First-principles data

Al4S7Zn (Pmn21, #31), at 600 K; r²SCAN+rVV10; frequency below which heat is carried (50%) 39 cm-1; frequency below which heat is carried (90%) 175 cm-1
FePtSbO6 (P-31c), at 300 K; r²SCAN+U; frequency below which heat is carried (50%) 82 cm-1; frequency below which heat is carried (90%) 213 cm-1
Ca5Sr3Te8 (R-3m, #166), at 300 K; r²SCAN+rVV10; frequency below which heat is carried (50%) 48 cm-1; frequency below which heat is carried (90%) 92 cm-1
PS2ScSe2 (P-1, #2), at 300 K; r²SCAN+rVV10; frequency below which heat is carried (50%) 34 cm-1; frequency below which heat is carried (90%) 108 cm-1
Zr2Pd2GaBi (I-42d), at 600 K; r²SCAN; frequency below which heat is carried (50%) 45 cm-1; frequency below which heat is carried (90%) 103 cm-1
O4SnZr (Cmmm, #65), at 600 K; r²SCAN; frequency below which heat is carried (50%) 94 cm-1; frequency below which heat is carried (90%) 256 cm-1
Nb3Te4 (P63/m, #176), at 600 K; r²SCAN+rVV10; frequency below which heat is carried (50%) 38 cm-1; frequency below which heat is carried (90%) 100 cm-1
pyrochlore In2O7Pt2, at 300 K; r²SCAN; frequency below which heat is carried (50%) 55 cm-1; frequency below which heat is carried (90%) 145 cm-1